First-principles data

Ag₄La (space group I4/mmm) | r2SCAN | modulus of rigidity (G): 15.5 GPa | modulus of elasticity: 43.6 GPa | Poisson's ratio ν: 0.41 | theoretical density: 8.66 g/cm³ | incompressibility K: 76.7 GPa | elastic anisotropy (universal index): 1.3
Rb3LaU2Se6 (space group C2/m) | r2SCAN+rVV10 | site-resolved magnetic moment (La): 0.05 Bohr magnetons | site-resolved magnetic moment (U): 2.68 Bohr magnetons